Simulation summary

According to SevenNet-0 (machine-learned potential), BaSrMg3O5 (Imm2, orthorhombic) has a highest zone-center phonon frequency of the computed cell of 563.4 cm-1.

According to HSE06 hybrid DFT, Ca2BeN2 (I4/mmm, tetragonal) has a highest zone-center phonon frequency of the computed cell of 1239 cm-1.

According to DFT-LDA, InPdF3 (Pm-3m, cubic) has a highest zone-center phonon frequency of the computed cell of 512.8 cm-1.

According to HSE06 hybrid DFT, Zn2SnGeN4 (Pc, monoclinic) has a highest zone-center phonon frequency of the computed cell of 753.0 cm-1 and a ΔH_mix relative to ZnGeN2 (Pna21) and ZnSnN2 (Pna21) of 4.332 meV/atom.

At the PET-MAD-S 1.6 (machine-learned potential) level, Lu2HfC2 (Immm, orthorhombic) shows a highest zone-center phonon frequency of the computed cell of 560.3 cm-1.

According to PET-OMat-S+D3(BJ) (machine-learned potential), CdHgS2 (C2) has a highest zone-center phonon frequency of the computed cell of 319.5 cm-1 and a ΔH_mix relative to HgS (P3221) and CdS (P3221) of 14.40 meV/atom.

According to r2SCAN meta-GGA, Rb2MgI3Cl (Immm, orthorhombic) has a highest zone-center phonon frequency of the computed cell of 253.8 cm-1.

According to MACE-MPA-0 (machine-learned potential), strontium orthoplumbate (Sr2PbO4) (Pbam, orthorhombic) has a highest zone-center phonon frequency of the computed cell of 508.8 cm-1.

According to r2SCAN meta-GGA, YScBi2O8 (P2, monoclinic) has a highest zone-center phonon frequency of the computed cell of 663.6 cm-1 and a ΔH_mix relative to YBiO4 (P2/c) and ScBiO4 (P2/c) of 25.10 meV/atom.

At the r2SCAN meta-GGA level, BaSrMoWO8 (I-4m2, tetragonal) shows a highest zone-center phonon frequency of the computed cell of 948.4 cm-1 and a ΔH_mix relative to BaSrMo2O8 (I-4m2) and BaSrW2O8 (I-4m2) of -0.892 meV/atom.

At the GGA-PBEsol level, Cs2NaInBr2Cl4 (I4/mmm) shows a highest zone-center phonon frequency of the computed cell of 258.1 cm-1.

At the r2SCAN meta-GGA level, CdHg4SSeTe3 (Cm, monoclinic) shows a highest zone-center phonon frequency of the computed cell of 227.8 cm-1 and a ΔH_mix relative to Cd5SSeTe3 (Cm) and Hg5SSeTe3 (Cm) of -11.10 meV/atom.

According to GGA-PBEsol, K2GaCoO4 (Pm, monoclinic) (fixed K2AuCoO4 cell) has a highest zone-center phonon frequency of the computed cell of 639.6 cm-1 and a largest single-site spin moment (m_max) of 1.564 Bohr magnetons.

According to HSE06 hybrid DFT, Y5InN6 (P2/m, monoclinic) has a highest zone-center phonon frequency of the computed cell of 592.3 cm-1.

According to r²SCAN+D3(BJ), BiSbTe2Br2 (Pm, monoclinic) has a highest zone-center phonon frequency of the computed cell of 176.9 cm-1 and a ΔH_mix relative to SbTeBr (P21/m) and BiTeBr (P21/m) of -0.645 meV/atom.

According to r2SCAN meta-GGA, Sr2HfZrO6 (I4/m) has a highest zone-center phonon frequency of the computed cell of 818.9 cm-1.